Calculated properties

According to r²SCAN, Ho2Hg3Pb3 [Pmmm] has an E_form of -0.39 eV/atom.

According to phonons alone in r²SCAN, at 300 K, MgNiP [Pnma] has a r2SCAN electron mean free path at 300 K of 5.7 nm.

According to r²SCAN, the (111) facet of Hf2CuSi4 [Cmcm] has a WF of 4.27 eV.

According to DD-r²SCANH with spin-orbit coupling, Ag2SiTe2Se [Cmc21] has a theoretical VBM–CBM gap of 1.12 eV.

At the r²SCAN level, chalcopyrite ZnSiAs2 [I-42d] shows a lattice contribution to the thermal conductivity along a at 300 K (Boltzmann transport, r2SCAN functional) of 22.56 W/m-K, a κL along b at 300 K (r2SCAN, phonon BTE) of 22.56 W/m-K, a c-axis κ_lat at 300 K from first-principles Boltzmann transport (r²SCAN) of 20.90 W/m-K, a MFP below which phonons contribute 50% of κ_lat at 300 K (r²SCAN, BTE) of 255.8 nm, an isotopically pure average lattice thermal conductivity at 300 K (r2SCAN, BTE) of 22.89 W/m-K and a four-phonon (4ph) share of scattering among the phonons responsible for heat transport at 300 K from the Peierls–Boltzmann equation in r2SCAN of 9.5 %. In experiments on it, the thermal conductivity is 0.14 W/(cm K) (300 K) and the thermal conductivity is 14 W/(m K) (298 K).

According to r²SCAN, LiCuO [I4/mmm] has a lattice contribution to the thermal conductivity along a at 300 K (Boltzmann transport, r2SCAN functional) of 8.23 W/m-K, a κL along b at 300 K (r2SCAN, phonon BTE) of 8.23 W/m-K, a c-axis κ_lat at 300 K from first-principles Boltzmann transport (r²SCAN) of 6.67 W/m-K, a MFP below which phonons contribute 50% of κ_lat at 300 K (r²SCAN, BTE) of 49.9 nm, an isotopically pure average lattice thermal conductivity at 300 K (r2SCAN, BTE) of 7.82 W/m-K and a four-phonon (4ph) share of scattering among the phonons responsible for heat transport at 300 K from the Peierls–Boltzmann equation in r2SCAN of 14.3 %.

At the r²SCAN+U+rVV10, with HSE06's ε∞ level, Fe9Ti7O24 [P1] shows a static dielectric constant ε0 of 21.7.

At the r²SCAN+rVV10 level, AgIn5Se8 [P-42m] shows an E_form of -0.62 eV/atom.

According to r²SCAN, the (110) facet of Cd11In [I41/amd] has a WF of 3.99 eV.

At the r²SCAN level, AsCl2F [Pnma] shows an E_form of -1.30 eV/atom.

At the r²SCAN+rVV10 level, the (331) facet of ordered Mg0.25Zn0.75Se [P-43m] shows an E_surf of 0.72 J m⁻².

At the r²SCAN level, CaFe4Al8 [I4/mmm] shows a mass per unit volume of 4.13 g/cc, an energy relative to competing phases of -25 meV/atom, a cohesive energy (E_coh) of 4.11 eV/atom and a density of states at the Fermi level of 0.46 per eV per atom.

At the r²SCAN+rVV10 level, the (103) facet of La2Te [Pnma] shows an E_surf of 0.72 J m⁻².

According to r²SCAN+rVV10, the (101) facet of BiGa2Se4 [P4/nnc] has an E_surf of 0.45 J m⁻².

At the linear response in r²SCAN level, NbPt5 [Cmmm] shows an electron-phonon coupling constant λ (r2SCAN) of 0.32.

At the r²SCAN level, ScHf2Sn [Cmcm] shows a maximum phonon frequency ω_max at the Gamma point (no NAC) of 233 cm-1, a frequency of the lowest-lying optical mode of 72 cm-1 and a frequency ω for in-phase motion of scandium and its periodic copies of 203.3 cm-1.

According to r²SCAN, from the optical spectrum, ScTc [Pmma] has an intraband plasma frequency of 4.98 eV.

According to phonons alone in r²SCAN, at 300 K, Ba2Al3Si [Pmm2] has a r2SCAN electron mean free path at 300 K, including any spin-orbit correction of 3.5 nm and an intrinsic (phonon-limited) resistivity ρe-ph at T = 300 K (r²SCAN plus SOC correction, if any) of 88.91 micro-ohm cm.

According to r²SCAN, with independent particles, Ni3In [P63/mmc] has a thin-film extinction coefficient (k) at λ = 365 nm of 2.05 and a film RI at 365 nm of 1.75.

According to the Bethe-Salpeter equation (on r²SCAN's bands), double perovskite Ba2CaTeO6 (gap: HSE06) has an Eb^BSE (lowest singlet exciton) of 0.786 eV, a splitting between the lowest singlet and the first non-dark singlet of 606 meV and an exciton singlet–triplet splitting of 280.1 meV.

At the r²SCAN+rVV10 level, the (110) surface of AgBi3S5 [C2/m] shows an E_surf of 0.54 J m⁻².

According to r²SCAN, FePd4 [I4/m] has a highest magnetic moment on any atom of 3.56 Bohr magnetons, a magnetization of 0.74 T, a modulus of the electron spin polarization P(EF) of 75 % and an energy advantage of parallel spin alignment over the best alternative arrangement of 15 meV per magnetic atom.

At the G0W0@r²SCAN level, Ti2Al4C5 [R-3m] shows a hot-electron lifetime at 2 eV (G0W0) of 7.0 fs, a G0W0 electron inelastic scattering length at 2 eV of 1.2 nm, a G0W0 electron inelastic scattering length at 5 eV of 0.9 nm, a G0W0 quasiparticle lifetime of holes 2 eV below the Fermi level of 4.0 fs and an inelastic mean free path (IMFP) of 2 eV holes from G₀W₀ of 1.7 nm.

At the a photodiode's simulation (drift-diffusion, with HSE06's gap and AMSET on r²SCAN's bands) level, Al2Si2O7 [C2/c] shows an efficiency-bandwidth product of 0.00 GHz and a QE (λ = 193 nm) of 0.00 %.